First-principles data

K2In2I5Br (P1, no. 1) was studied in HISS+SOC, where its calculated band gap equals 1.55 eV.
A hydrogen atom occupying a nitrogen lattice site (site 6 of 6) in HfZr4NbN6 (P3m1, no. 156) (on 1 of 18 sublattice sites) was studied in DFT (PBEsol), where its ΔE_sub equals 1.89 eV.
Within DFT (PBEsol), the (1 0 1) face of VRh (P4/mmm, no. 123) (film thickness 8.7 Å) is found to have a calculated band gap of 0.00 eV.
The (1 0 0) face of Ti2Ru (I4/mmm, no. 139) (film thickness 4.6 Å) was studied in r2SCAN meta-GGA, where its WF equals 3.71 eV.
A neutral Se vacancy in MgPb3S3Se (R3m) (32-atom cell, from the pure elements) was studied in MACE-MPA-0 (machine-learned potential), where its E_form equals 1.84 eV.
Au substituting for Sb in famatinite Cu3SbS4 (I-42m) (1 in 4) was studied in DFT-LDA, where its mean density of states in a window of roughly ±0.4 eV centred on EF equals 0.394 states/eV per atom.
Within DFT (PBEsol), the (110) surface of IrGe (Pnma) (9.0 Å film) is found to have a WF of 4.73 eV.
Within HISS, BaCu2Si (C2/m, no. 12) is found to have a mean density of states in a window of roughly ±0.4 eV centred on EF of 0.287 states/eV per atom.
Within DFT (PBEsol), Pb4CdTeS4 (Immm, no. 71) is found to have a calculated band gap of 0.16 eV.
AgCuGa2Te2Se2 (C2, no. 5) was studied in r²SCAN+D3(BJ), where its calculated band gap equals 0.64 eV.
Within DFT-LDA, the (111) surface of Fe (Fm-3m) (7.9 Å film) (remark: doubtful) is found to have a total magnetic moment per atom of 0.00 Bohr magnetons per atom.
Within DFT (PBEsol), ErCoGa5 (P4/mmm, no. 123) is found to have a spin polarization P close to the Fermi level of -72.13 % and a highest spin moment of any atom of 2.509 μB.